Simulation summary

r2SCAN+rVV10 with HSE06 band edges run on tetragonal GeO₂ (100) on hexagonal Si₃N₄ (112̄0) finished: valence band step from Si₃N₄ to GeO₂ = -0.113 eV, conduction band step from Si₃N₄ to GeO₂ = -2.15 eV
r2SCAN+rVV10 run on antiperovskite Ti₃InN (100) deposited on rock-salt LiI (100) (remark: this method failed a lab check: work of separation) finished: work of separation W_sep = 0.815 J/m2
r2SCAN+rVV10 run on Fm-3m SrO(100) on P-3m1 CaMg2N2(0001) finished: work of separation W_sep = 0.537 J/m2, minimum interfacial distance = 2.20 Å, interfacial dipole energy = -1.35 eV
r2SCAN+rVV10 run on Mn5Si3-type Y₅Si₃ (101̄0) deposited on cubic BaZrO₃ (100) finished: minimum interfacial distance = 2.26 Å, interfacial dipole energy = 0.854 eV
r2SCAN+rVV10 with HSE06 band edges run on cubic Xe (100) on monoclinic B₄C (010) finished: valence band step from B₄C to Xe = -2.08 eV, conduction band step from B₄C to Xe = 1.10 eV
r2SCAN+rVV10 run on F-43m GaSb(110) on P-4m2 InGaSb2(100) [zincblende (110)] finished: work of separation W_sep = 1.27 J/m2, minimum interfacial distance = 2.65 Å, interfacial dipole energy = -0.00846 eV
HSE06 with spin–orbit coupling run on interface of In₀.₆₈₇₅Ga₀.₃₁₂₅As with In₀.₁₂₅Al₀.₈₇₅As₀.₄₃₇₅Sb₀.₅₆₂₅ on In₀.₇₅Al₀.₂₅As(001) finished: conduction band step from In₀.₆₈₇₅Ga₀.₃₁₂₅As to In₀.₁₂₅Al₀.₈₇₅As₀.₄₃₇₅Sb₀.₅₆₂₅ = 1.15 eV, valence band step from In₀.₁₂₅Al₀.₈₇₅As₀.₄₃₇₅Sb₀.₅₆₂₅ to In₀.₆₈₇₅Ga₀.₃₁₂₅As = -0.0448 eV, calculated band gap of In₀.₆₈₇₅Ga₀.₃₁₂₅As = 0.405 eV, calculated band gap of In₀.₁₂₅Al₀.₈₇₅As₀.₄₃₇₅Sb₀.₅₆₂₅ = 1.51 eV
r2SCAN+rVV10 run on Sr₂Cd₂SbAsF₂ [P4mm] finished: cell volume per atom = 22.0 Å³/atom
r2SCAN+rVV10 run on BeGeN2 [P3m1] finished: magnetization M = 0.00 μ_B/atom
r²SCAN run on strontium silver fluoride SrAg₂F₈ [I422] finished: modulus of rigidity = 11 GPa, Young's modulus of elasticity = 30 GPa
r2SCAN+rVV10 run on tetragonal Sr₂ZnN₂ (001) deposited on cubic GeTe (100) finished: work of separation W_sep = 0.669 J/m2, minimum interfacial distance = 3.32 Å, interfacial dipole energy = -2.27 eV
r2SCAN+rVV10 run on cubic KMgF₃ (100) deposited on cubic SrZrO₃ (100) finished: minimum interfacial distance = 1.93 Å, interfacial dipole energy = 0.182 eV
r2SCAN+rVV10 with HSE06 band edges run on film of cubic TiRu (110) on hexagonal AlN (112̄0) (remark: this method failed a lab check: a barrier's change between two metals on one substrate) finished: Schottky barrier height for electrons = 2.62 eV, Schottky barrier height for holes = 3.03 eV
r2SCAN+rVV10 run on C15 ScNi₂ (100) deposited on orthorhombic ZnSiN₂ (100) (remark: this method failed a lab check: work of separation) finished: work of separation W_sep = 3.09 J/m2
r2SCAN+rVV10 with HSE06 band edges run on hexagonal ZnO (101̄0) on rock-salt CdO (100) finished: valence band step from CdO to ZnO = 0.116 eV, conduction band step from CdO to ZnO = 1.76 eV
r2SCAN with HSE06 band edges run on film of HfV on amorphous ZrO₂ (remark: a learned potential made the glass; doubtful) finished: Schottky barrier height for holes = 4.18 eV